wurtzite beryllium monoxide (P63mc), B substituting for Be (BBe), best-case growth conditions for incorporation, μ_B = -0.18 eV and μ_Be = -1.75 eV with the elemental standard states as zero; r²SCAN with HSE06 band edges (remark: not checked against measurements); formation energy with Fermi level at valence band top (charge +1) -3.91 eV; formation energy with Fermi level at valence band top (charge 0) 4.18 eV; formation energy with Fermi level at valence band top (charge -1) 11.14 eV; formation energy with Fermi level in mid gap 0.87 eV
4H-carborundum, K substituting for C (KC), 2b site, 4-fold coordinated by Si, average neighbour distance 1.88 Å, at the chemical potentials giving the lowest formation energy, μ_K = -0.28 eV and μ_C = -0.59 eV referenced to the elements; r²SCAN with HSE06 band edges (remark: not converged with the cell's size; not checked against measurements); formation energy with Fermi level at valence band top (charge 0) 12.12 eV; formation energy with Fermi level at valence band top (charge -2) 17.52 eV; formation energy with Fermi level at valence band top (charge -3) 20.96 eV
trigonal Te (P3121), As on Te's site, in the growth that favours it most, with chemical potentials relative to the elements of -0.01 eV for As and 0 eV for Te; r²SCAN+rVV10 with HSE06 band edges (remark: an unsure finite-size correction; not checked against measurements); formation energy with Fermi level at valence band top (charge -1) 0.70 eV; formation energy with Fermi level in mid gap 0.39 eV
c-elemental silicon, Pd at an interstitial site (Pd_i), dopant-favourable growth limit, μ_Pd − μ_Pd(elemental) = -1.02 eV; r²SCAN with HSE06 band edges (remark: a lower state may be missing; not checked against measurements); formation energy with Fermi level at valence band top (charge +2) 2.12 eV; formation energy with Fermi level at valence band top (charge 0) 1.78 eV; formation energy with Fermi level in mid gap 1.78 eV